Simulation summary

When a neutral Ta vacancy in TiTa2VSi8 (C2) (36-atom cell) is calculated with MS0, the density of states N(E) averaged over approximately EF ± 0.4 eV is 0.363 states/eV per atom.
When Ta8GeS15 (R3m) is calculated with HSE, the density of states N(E) averaged over approximately EF ± 0.4 eV is 0.350 states/eV per atom.
We ran optB86b-vdW on Mo incorporated on the Ti sublattice in SrTiIr (No. 129) (sublattice concentration 1/8) and found that its density of states N(E) averaged over approximately EF ± 0.4 eV is 0.915 states/eV per atom.
We ran r²SCAN on W incorporated on the Mo sublattice in ZrMo₂ Laves phase (25% W doping) and found that its density of states N(E) averaged over approximately EF ± 0.4 eV is 0.536 states/eV per atom.
When Mn5Ni (P-62m) is calculated with r2SCAN+rVV10, the density of states N(E) averaged over approximately EF ± 0.4 eV is 1.193 states/eV per atom.
We ran r2SCAN+SOC on a neutral Al-on-As antisite defect (next to 1 Al and 3 Ga) in ordered Ga₁.₅Al₀.₅NAs (No. 6) (32 atoms/cell) and found that its density of states N(E) averaged over approximately EF ± 0.4 eV is 0.117 states/eV per atom.
We ran TM on Pt incorporated on the Ta sublattice (site 1 of 3) in TaSe₂ (tantalum(IV) selenide) (No. 187) (sublattice concentration 1/16) (remark: doubtful: the cells may differ in a second way, such as a distortion that only some of them made, so their differences needn't come from the stated change) and found that its density of states N(E) averaged over approximately EF ± 0.4 eV is 0.526 states/eV per atom.
When a neutral Si vacancy in Sc2Co2Si (P-1) (30-atom cell) is calculated with GGA-PBEsol (remark: doubtful: the average over energy may be far from the value at the Fermi level itself, and can even change the other way), the density of states N(E) averaged over approximately EF ± 0.4 eV is 0.917 states/eV per atom.
When C incorporated on the N sublattice in W₂NCl₈ (No. 2) (sublattice concentration 1/4) is calculated with HSE, the density of states N(E) averaged over approximately EF ± 0.4 eV is 0.232 states/eV per atom.
When Mn9SiGe2 (P-3m1) is calculated with r²SCAN, the density of states N(E) averaged over approximately EF ± 0.4 eV is 0.744 states/eV per atom, the DOS spin polarization near EF is -32.64 %, the Voigt–Reuss–Hill shear modulus is 82.27 GPa, the VRH-averaged elastic modulus E is 198.7 GPa, the maximum atom-resolved spin moment is 3.208 μ_B and the mixing energy relative to Mn₃Ge and Mn₃Si in the Pm3̄m structure is 4.752 meV/atom.
When Ga₈TaTe₇ (No. 12) (closely spaced impurity pair) is calculated with SCAN+rVV10, the density of states N(E) averaged over approximately EF ± 0.4 eV is 0.222 states/eV per atom.
We ran r²SCAN on Ru₂AgCu₃ (No. 6) and found that its density of states N(E) averaged over approximately EF ± 0.4 eV is 1.013 states/eV per atom.
We ran GGA-PBEsol on a neutral Pd-on-Au antisite defect in Pd₅Au₂Cu (No. 139) (32 atoms/cell) and found that its density of states N(E) averaged over approximately EF ± 0.4 eV is 1.168 states/eV per atom.
We ran BEEF-vdW on Mo incorporated on the Nb sublattice (next to 12 Nb, 1 Pd and 1 W) in Nb₆WPd (No. 139) (sublattice concentration 1/24) and found that its density of states N(E) averaged over approximately EF ± 0.4 eV is 0.879 states/eV per atom.
When a neutral W vacancy in TiWPt2Si4 (P4/mmm) (32-atom cell) is calculated with r2SCAN+SOC, the density of states N(E) averaged over approximately EF ± 0.4 eV is 0.451 states/eV per atom.
When a neutral Au-on-Pt antisite defect (site 1 of 2) in Pt₄AuZn₁₀ (No. 12) (45 atoms/cell) is calculated with r²SCAN, the density of states N(E) averaged over approximately EF ± 0.4 eV is 0.312 states/eV per atom.
We ran rMS-RPBEl on In₅SnSe₆ (No. 8) (pair in the middle configuration) and found that its density of states N(E) averaged over approximately EF ± 0.4 eV is 0.093 states/eV per atom.
We ran HSE on Ba₃CaRu₂O₉ (No. 164) and found that its density of states N(E) averaged over approximately EF ± 0.4 eV is 0.457 states/eV per atom.
When a neutral Ir-on-Pd antisite defect (4-fold site) in Ca₂IrPd₃Ga₄ (No. 115) (30 atoms/cell) is calculated with GGA-PBEsol, the density of states N(E) averaged over approximately EF ± 0.4 eV is 0.409 states/eV per atom.
When V₄CrCo (No. 123) is calculated with GGA-PBEsol, the density of states N(E) averaged over approximately EF ± 0.4 eV is 1.048 states/eV per atom.
When La₂ScTiO₆ (No. 14) is calculated with GGA-PBEsol, the density of states N(E) averaged over approximately EF ± 0.4 eV is 0.361 states/eV per atom, the DOS spin polarization near EF is 49.87 %, the Voigt–Reuss–Hill shear modulus is 74.21 GPa, the VRH-averaged elastic modulus E is 194.9 GPa, the maximum atom-resolved spin moment is 0.510 μ_B and the νH is 0.313.
When ZrNi₂Si₂ (No. 139) is calculated with GGA-PBEsol, the density of states N(E) averaged over approximately EF ± 0.4 eV is 0.612 states/eV per atom.
We ran r²SCAN on Hf incorporated on the Ti sublattice in TiW₇ (No. 123) (sublattice concentration 1/4) and found that its density of states N(E) averaged over approximately EF ± 0.4 eV is 0.407 states/eV per atom.
We ran r2SCAN+SOC on TaNbW14 (Cmmm) and found that its density of states N(E) averaged over approximately EF ± 0.4 eV is 0.354 states/eV per atom.